DFT results

OH-terminated α-cristobalite SiO2(101) with 4.9 single Si-OH groups per nm², band of the rock of CH3 bonded to Si (the 3rd highest in wavenumber of 3 such; one mode per cell) at the reacting site before the step O-SiMe3* + [AlMe2(OiPr)]2 → O-Al2Me3(OiPr)2* + SiMe4 (earlier: SiMe3(NMe2) binds at O-H and loses NMe2 as HNMe2), 1.6 nm² cell
functional: rev-vdW-DF2
remark: not checked against measurements; less sure, as it couples to atoms that were held
per-cell infrared absorption intensity for light polarized normal to the surface: 0.2 km/mol

clean (-111) facet of m-ZrO2, band of the symmetric C-H stretch of CH3 bonded to N (one mode per cell) at the reacting site after the step SiMe3(NMe2) → SiMe3* + NMe2*, 1.3 nm² cell
functional: DFT-PBEsol
remark: not checked against measurements; the product may have lower forms; rough, from few k-points
IR intensity per cell summed over both in-plane directions: 44 km/mol

otherwise clean Si0.75Ge0.25(001)-2×1, band of the Si-H stretch of SiH bonded to three Si (one mode per cell) at the reacting site before the step H* + H* → H2(g) (at the two atoms of one dimer (Si-H and Si-H)), 2.4 nm² cell
functional: rev-vdW-DF2
remark: not checked against measurements
per-cell infrared absorption intensity for light polarized normal to the surface: 21 km/mol

HfO2(-111) (monoclinic, hydroxylated, terminal OH 2.3/nm², bridging OH 2.3/nm²), band of the Hf-O stretch of O bonded to Hf and Si (mixed with the antisymmetric Hf-O stretch of O bonded to three Hf and Si; one mode per cell) at the reacting site after the step O-H* + SiCl4 → O-SiCl3* + HCl, 1.3 nm² cell
functional: rev-vdW-DF2
remark: not checked against measurements; the product may have lower forms
per-cell infrared absorption intensity for light polarized normal to the surface: 35 km/mol

otherwise hydrogen-terminated Si(110) surface, band of the Si-H stretch of SiH bonded to Ge and two Si (one mode per cell) beside the reacting site before the step SiHCl3(g) → SiHCl2* + Cl* (at two bonded surface atoms (bare Ge and bare Ge)), 1.3 nm² cell
functional: DFT-PBEsol
remark: not checked against measurements; rough, from few k-points
IR intensity per cell summed over both in-plane directions: 60 km/mol

Ru(0001) with 0.25 ML of O in hcp hollows, (2×2), band of the C-H stretch of CH bonded to two C and Pt (the higher in wavenumber of 2 such; 3 modes per cell) at the reacting site after the step Pt(MeCp)Me3 → Pt(MeCp)Me2* + Me*, 1.0 nm² cell
functional: r2SCAN+rVV10
remark: not checked against measurements; the product may have lower forms
per-cell infrared absorption intensity for light polarized normal to the surface: 2.8 km/mol

β-Si3N4(0001) covered with NH2 (6.0 nm⁻²) and NH (6.0 nm⁻²), band of the symmetric Ru-C stretch of CH bonded to two C and Ru (mixed with the skeletal bend at Ru bonded to five C and N; one mode per cell) at the reacting site after the step N-H* + Ru(EtCp)(dmpd) → N-Ru(EtCp)* + Hdmpd (dmpd = 2,4-dimethylpentadienyl), 1.5 nm² cell
functional: rev-vdW-DF2
remark: not checked against measurements; the product may have lower forms; less sure, as it couples to atoms that were held
per-cell infrared absorption intensity for light polarized normal to the surface: 0.4 km/mol

Al(111) (clean), band of the skeletal bend at C bonded to Mo and O (mixed with the skeletal bend at Mo bonded to three Al and five C; the 3rd highest in wavenumber of 4 such; 2 modes per cell) at the reacting site after the step Mo(CO)6 → Mo(CO)5* + CO*, 1.1 nm² cell
functional: r2SCAN+rVV10
remark: not checked against measurements; the product may have lower forms
per-cell infrared absorption intensity for light polarized normal to the surface: 0.0 km/mol

amorphous InGaZnO4 with 6.9 OH per nm², band of the rock of CH3 bonded to C (mixed with the skeletal bend at Al bonded to C and three O; the 4th highest in wavenumber of 4 such; one mode per cell) at the reacting site before the step O-AlMe(OiPr)* + H2O → O-Al(OH)(OiPr)* + CH4 (earlier: AlMe2(OiPr) monomer binds at O-H and loses Me as CH4), 1.2 nm² cell
functional: DFT-PBEsol
remark: not checked against measurements; one small patch, and a learned potential made the glass
per-cell infrared absorption intensity for light polarized normal to the surface: 2.7 km/mol

Rh(111) (clean), band of the symmetric Rh-O stretch of O bonded to three Rh (one mode per cell) at the reacting site after the step OMe* → O* + CH3* (earlier: OMe is adsorbed alone), 1.0 nm² cell
functional: r2SCAN+rVV10
remark: not checked against measurements; the product may have lower forms
per-cell infrared absorption intensity for light polarized normal to the surface: 4.9 km/mol

bare h-La2O3(0001), band of the Hf-Cl stretch of Cl bonded to Hf and La (one mode per cell) at the reacting site after the step HfCl4 → HfCl3* + Cl*, 1.2 nm² cell
functional: DFT-PBEsol
remark: not checked against measurements; other bonds also changed, which the equation doesn't show; the product may have lower forms
per-cell infrared absorption intensity for light polarized normal to the surface: 0.5 km/mol

otherwise hydrogen-terminated Ge(110) surface, band of the bend of GeH bonded to three Ge (6 modes per cell) at the reacting site after the step Si2H6(g) → Si2H5* + H* (at two bonded surface atoms (bare Ge and bare Ge)), 1.4 nm² cell
functional: r2SCAN+rVV10
remark: not checked against measurements; the product may have lower forms
per-cell infrared absorption intensity for light polarized normal to the surface: 3.0 km/mol

4H-SiC(0001) surface with each topmost Si atom terminated by one OH group, band of the torsion of OH bonded to Si (mixed with the motion of the slab's own bonds; 3 modes per cell) at the reacting site before the step O-H* + HfCl4 → O-HfCl3* + HCl, 1.0 nm² cell
functional: rev-vdW-DF2
remark: not checked against measurements; an idealized termination; less sure, as it couples to atoms that were held
per-cell infrared absorption intensity for light polarized normal to the surface: 0.1 km/mol

W(110)-(2×1)-O with O in threefold hollows at half-monolayer coverage, band of the symmetric W-N stretch of N bonded to two C and two W (mixed with the torsion of CH3 bonded to N; one mode per cell) at the reacting site after the step SiMe3(NMe2) → SiMe3* + NMe2*, 1.1 nm² cell
functional: rev-vdW-DF2
remark: not checked against measurements; the product may have lower forms
per-cell infrared absorption intensity for light polarized normal to the surface: 0.4 km/mol

OH/H-terminated AlN(10-10) (one OH on each surface Al, one H on each surface N), band of the antisymmetric N-C stretch of CH3 bonded to N (3 modes per cell) at the reacting site after the step O-H* + Hf(NMe2)4 → O-Hf(NMe2)3* + HNMe2, 0.9 nm² cell
functional: r2SCAN+rVV10
remark: not checked against measurements; noisy force constants; the product may have lower forms
per-cell infrared absorption intensity for light polarized normal to the surface: 17 km/mol

Ag(111) (clean), band of the symmetric Si-C stretch of CH3 bonded to Si (one mode per cell) at the reacting site after the step SiMe3(NMe2) → SiMe3* + NMe2*, 1.2 nm² cell
functional: r2SCAN+rVV10
remark: not checked against measurements; the product may have lower forms
per-cell infrared absorption intensity for light polarized normal to the surface: 9.3 km/mol

Mo(110) (clean), band of the C-H stretch of CH3 bonded to three Mo (the lower in wavenumber of 2 such; one mode per cell) at the reacting site after the step Pt(MeCp)Me3 → Pt(MeCp)Me2* + Me*, 1.1 nm² cell
functional: rev-vdW-DF2
remark: not checked against measurements; other bonds also changed, which the equation doesn't show; the product may have lower forms
per-cell infrared absorption intensity for light polarized normal to the surface: 0.2 km/mol

hydroxylated α-Al2O3(0001), with 15.3 bridging OH per nm², band of the O-H stretch of hydrogen-bonded OH bonded to two Al (the higher in wavenumber of 2 such; one mode per cell) at the reacting site after the step O-SiMe3* + ZnEt2 → O-ZnEt* + SiMe3Et (earlier: SiMe3(NMe2) binds at O-H and loses NMe2 as HNMe2), 1.4 nm² cell
functional: DFT-PBEsol
remark: not checked against measurements; another conformer than in r2SCAN+rVV10; the product may have lower forms; rough, from few k-points
IR intensity per cell summed over both in-plane directions: 630 km/mol

Ir(111) (clean), band of the antisymmetric Ti-N stretch of N bonded to two C, Ir and Ti (mixed with the skeletal bend at N bonded to two C, Ir and Ti; one mode per cell) at the reacting site after the step Ti(NMe2)4 → Ti(NMe2)3* + NMe2*, 1.0 nm² cell
functional: DFT-PBEsol
remark: not checked against measurements; the product may have lower forms
per-cell infrared absorption intensity for light polarized normal to the surface: 0.6 km/mol

NH2/H-terminated GaN(10-10) (one NH2 on each surface Ga, one H on each surface N), band of the N-H stretch of weakly hydrogen-bonded NH bonded to three Ga (one mode per cell) at the reacting site after the step N-H* + SiMe3(NMe2) → N-SiMe3* + HNMe2, 1.0 nm² cell
functional: rev-vdW-DF2
remark: not checked against measurements; the product may have lower forms
per-cell infrared absorption intensity for light polarized normal to the surface: 4.5 km/mol